Computed values

compound	symmetry	case	functional	remark	result
monoclinic HfO2	P21/c	Sc on Hf's site next to interstitial Cu, net spin 1 μB at charge -1 and 0 μB at charge -2	DD-r2SCAN + one-dimensional multiphonon theory with HSE06 coupling	one charge is never the lowest (negative U); such values missed their lab check badly, and real capture can be far faster	direct multiphonon capture cross-section at 300 K (electron capture at charge -1) 2e-16 cm²
diamond cubic Si	Fd-3m	Pt on Si's site next to interstitial C, net spin 0 μB at charge 0 and 1 μB at charge -1, in a metastable form at charge 0	DD-r2SCAN + one-dimensional multiphonon theory with HSE06 coupling	the same atoms are lower as another defect; a lower electronic state was found; the carrier changes its orbital on the way; from an extrapolated curve; near or past the s-wave limit, so it only shows fast capture; such values missed their lab check badly, and real capture can be far faster	direct multiphonon capture cross-section at 300 K (hole capture at charge -1) 3.3e-13 cm²
4H-SiC	-	C–C defect pair (C_i–C_i), total spin moment of 0 μB in the +2 charge state and 1 μB in the +1 charge state	HISS + one-dimensional multiphonon theory with HSE06 coupling	such values missed their lab check badly, and real capture can be far faster	direct multiphonon capture cross-section at 300 K (hole capture at charge +1) 1.7e-18 cm²
hexagonal GaN	-	vacancy–B defect pair (VN–BGa), total spin moment of 0 μB in the +3 charge state and 1 μB in the +2 charge state	r2SCAN + one-dimensional multiphonon theory with HSE06 coupling	one charge is never the lowest (negative U); from an extrapolated curve; other routes probably dominate; such values missed their lab check badly, and real capture can be far faster	direct multiphonon capture cross-section at 300 K (electron capture at charge +3) 2.6e-16 cm²
ZnGaInO4	P2/m, #10	vacancy–Al defect pair (VGa–AlZn), ordered-cation model, N↑ − N↓ equivalent to 1 μB at q = -1 and 0 μB at q = -2	DD-r2SCAN + one-dimensional multiphonon theory with HSE06 coupling	one charge is never the lowest (negative U); the same atoms are lower as another defect; from an extrapolated curve; such values missed their lab check badly, and real capture can be far faster	direct multiphonon capture cross-section at 300 K (hole capture at charge -2) 8.8e-17 cm²